compound; system; functional; remark; result
clean NiAl(110) slab; "Si atom (bonded to 3 H, and to 2 Ni of the surface; one of 2 alike) of intact adsorbed Si2H6, surface concentration Γ = 1.08 nm⁻²"; r²SCAN ΔSCF on r²SCAN+rVV10 geometries; "its lab check passed, but had no case like this; partly dissociated, with a bond stretched by over 18%"; Si 2p3/2 XPS peak position on a Fermi-referenced binding-energy scale calibrated with one measured line 99.86 eV
clean Si(001)-(2×1) apart from the reaction site; "reaction SiH2Cl* → SiHCl* + H* (decomposition of an adsorbed fragment; the group's H moves to a surface Si atom that is bonded to its site, and its Si atom bonds to a surface Si atom that is bonded to its site) at neighbouring atoms of two dimers in one row (Si-SiH2Cl and Si-Cl), A = 2.36 nm² per surface cell"; rev-vdW-DF2//r²SCAN+rVV10; "not checked against measurements; a bare dimer is flat rather than buckled in some state"; net energy change on reaction, ΔE -0.10 eV
gas-phase reaction HfCp2Cl2 + cyclo[OSiH2OSiH2] → Hf(OSiH2OSiH2Cl)Cp2Cl; "second reactant: a molecular model of a siloxane ring of two Si; surface modeled: silica"; PW6B95-D3(BJ)//ωB97X-D3(BJ); not checked against measurements; enthalpy barrier at 298 K with respect to the free reactants on the singlet potential energy surface -28.6 kJ mol⁻¹
the intermediate in the aqueous cleavage of the Si-N bond of Si(NHSiH3)(NH2)2-NH2 (a cluster model of silicon nitride) by HF; "3 further explicit waters, etchant at 1 mol/L, associative path; at this point: adduct"; B3LYP-D4/C-PCM; -; "Si–N(leaving group) distance 2.004 Å; length of the new Si-F bond 1.727 Å; entering group–reaction centre–leaving group bond angle 179 degrees"
slab model of the monoclinic Hf0.5Zr0.5O2 (001) surface (P21/c, free-standing, 6 cation layers); Hf and Zr ordered in alternating planes, 1 × (O → 2 F) per face per 27 Å² surface cell; r²SCAN+rVV10; "not checked against measurements; the k-mesh can miss a band edge"; "IE (higher-E_vac face) 7.56 eV; E_vac − E_VBM at the surface with the lower E_vac 7.48 eV; electron affinity referenced to the higher of the slab's two vacuum levels 3.35 eV; electron affinity χ at the face with the lower vacuum level 3.27 eV; calculated VBM–CBM gap (counting any surface states) 4.21 eV"
one H2O molecule on free-standing monolayer h-BN with a divacancy; -; RPBE-D3(0) on r²SCAN+rVV10 geometries; "r2SCAN+rVV10 missed its lab check on the few such cases measured; the molecule can also react with the sheet"; ΔE_ads in the physisorption well (negative when bound) -0.206 eV
slab model of the monoclinic ZrO2 (001) surface (P21/c, free-standing, 6 cation layers); H2O coverage of 3 per 27 Å² on each side; PBEsol on r²SCAN+rVV10 geometries; the same calculation in r2SCAN+rVV10 missed its lab check; "surface formation energy (mean of both faces, relative to the crystal and free H2O at 0 K) -0.55 J/m^2; ΔE per adsorbed H2O with respect to the clean film (negative when adsorption is favored) -1.168 eV"
monoclinic gallium oxide; oxygen-site arsenic, O site with 3 Ga ligands, mean bond length 1.91 Å, net spin moment 0 μB when the charge is +3 and 1 μB when it is +2, metastable geometry at charge +3; HSE06 hybrid DFT; "it has rearranged away from the named sites; one charge is never the lowest (negative U); from an extrapolated curve; such values missed their lab check"; "E_rel (q = +2, from the q = +3 geometry) 1.86 eV; SHR in charge state +2, from the geometry of charge state +3 61"
a-In-Ga-O (cation ratio In:Ga = 2:1); "O atom (bonded to 2 In and 1 Ga; 3.33 Å from the defect) at interstitial H (charge -1; as a hydroxyl; nearest metals Ga at 2.4 Å, In at 2.7 Å, In at 2.8 Å, In at 2.8 Å and In at 3.2 Å)"; r2SCAN meta-GGA; "such values missed their lab check; a learned potential made the glass; it may ionize in a larger cell; metals trap two of the electrons, and in HSE06 such forms are almost never as stable as charge +1"; "¹⁷O quadrupole coupling C_Q (eQV_zz/h) 5.66 MHz; electric field gradient asymmetry parameter 0.25"
bare Cu(111); "reaction AlMe2(OiPr) → AlMe(OiPr)* + Me* (AlMe2(OiPr) = isopropoxodimethylaluminium) at a full inhibitor layer of butanethiol (bound by BuSH → C4H9S* + ½ H2; 6.1 per nm²), less one molecule per cell,, 1.48 nm² cell"; r²SCAN+rVV10; -; "Bader charge of the reacting Al atom at the transition state 2.38 e; Bader charge of the reacting C atom at the transition state -0.61 e"
Mo on W's site beside O on Se's site in free-standing monolayer 2H-WSe2; -; dielectric-dependent range-separated hybrid r²SCAN; such values missed their lab check; "acceptor ionization energy (-/0) 2.46 eV; (-/0) charge transition level below the CBM 0.12 eV; ε(0/-1) vs. vacuum -3.31 eV"
bare Co(0001) surface; "surface Co atom (bonded to 9 Co, and to Al of the adsorbate; level with the adsorbate-free surface's top heavy atom; one of 3 alike) beside reacted AlCl3 (split into AlCl (on Co) and 2 × Cl (on Co)), surface concentration Γ = 1.19 nm⁻²"; PBEsol ΔSCF on r²SCAN+rVV10 geometries; "its lab check passed, but had no case like this; other products may be lower; about the mean of a spin-split line"; Co 2p3/2 binding energy shift relative to the substrate peak -0.13 eV
Ta_Mo-V_Se defect pair in a free-standing 2H-MoSe2 monolayer; -; HSE06 hybrid DFT; such sites, shapes and spins missed their lab check; "shortest Ta–Se interatomic distance at charge -1 2.54 Å; q_Bader(Ta), charge state -1 1.53 e; net spin magnetic moment (q = -2) 1 Bohr magnetons; shortest Ta–Se interatomic distance at charge -2 2.53 Å; q_Bader(Ta), charge state -2 1.51 e"
a-InGaZnO4 functionalized with OH at 6.9 groups/nm²; "surface Ga atom (bonded to 5 O; 2.1 Å below the adsorbate-free surface's top heavy atom) beside intact adsorbed InCl3, surface concentration Γ = 0.86 nm⁻²"; HSE06 ΔSCF on r²SCAN+rVV10 geometries; "its lab check passed, but had no case like this; one small patch, and a learned potential made the glass; the surface is metastable, as it has a lower form; partly dissociated, with a bond stretched by over 18%; a bond of the surface opens"; Ga 2p3/2 binding energy shift relative to the substrate peak 0.15 eV
reaction SiI2CH2CHCH2* → CH2CHCH2* + SiI2* on Ni-terminated δ-Ni2Si(100) (axes b < a < c); -; r²SCAN+rVV10//rev-vdW-DF2; "not checked against measurements; a bond is so stretched that an adsorbate may be little more than its pieces"; reaction energy E_rxn, non-interacting separate adsorbates 0.38 eV
bare Mo(110) surface; "surface Mo atom (bonded to 10 Mo, and to N of the adsorbate; 0.1 Å above the adsorbate-free surface's top heavy atom) beside intact adsorbed SiMe3(NMe2), surface concentration Γ = 0.89 nm⁻²"; r²SCAN on r²SCAN+rVV10 geometries; at best metastable, as a reacted form is lower; "Bader atomic charge q(Mo) in the electronic ground state 0.16 e; Mo Bader charge (core-hole state, incl. hole charge) -0.27 e"